trigonal VSiC2 (P3m1), Bi_V defect (site 2 of 2), 25% Bi by DFT-r2SCAN → doped-site bond distance d_avg, averaged over the 4 nearest neighbours 2.439 Å, volumetric strain based on volume per atom 14.44 %
ZnSnSb2 (I-42d), Ge substituting for Sb, 1 in 16 by DFT-r2SCAN → doped-site bond distance d_avg, averaged over the 4 nearest neighbours 2.557 Å, volumetric strain based on volume per atom -1.509 %
tetragonal NaFeAs (P4/nmm), Cu_Fe defect, 12.5% Cu by DFT-PBEsol (remark: doubtful) → doped-site bond distance d_avg, averaged over the 4 nearest neighbours 2.428 Å
CsAlO2 (Fd-3m), Hg substituting for Al, 1 in 8 by DFT-PBE → doped-site bond distance d_avg, averaged over the 4 nearest neighbours 2.194 Å, volumetric strain based on volume per atom 4.418 %
β-GaS, Cd_Ga defect, 25% Cd by PBE+D3(BJ) (remark: doubtful) → doped-site bond distance d_avg, averaged over the 4 nearest neighbours 2.492 Å, volumetric strain based on volume per atom 2.916 %
orthorhombic Y2CN3Br (Cmmm), Ge_N defect (next to 4 Y), 1 in 12 by DFT-PBE → doped-site bond distance d_avg, averaged over the 4 nearest neighbours 2.745 Å, volumetric strain based on volume per atom 12.07 %
tetragonal GeSi3 (P-4m2), Ga_Ge defect, 1 in 8 by DFT-PBEsol (remark: doubtful) → doped-site bond distance d_avg, averaged over the 4 nearest neighbours 2.399 Å
rhombohedral SiGe (R3m), Ga_Si defect (next to 1 Ge and 3 Si), under +0.5% of biaxial strain in the (0001) plane ({111} on the underlying cubic axes), 1 in 16 by DFT-PBEsol (remark: doubtful) → doped-site bond distance d_avg, averaged over the 4 nearest neighbours 2.402 Å
orthorhombic B4N3As (Pmm2), Ge_B defect (next to 4 N), 25% Ge by DFT-r2SCAN → doped-site bond distance d_avg, averaged over the 4 nearest neighbours 2.303 Å, volumetric strain based on volume per atom 49.29 %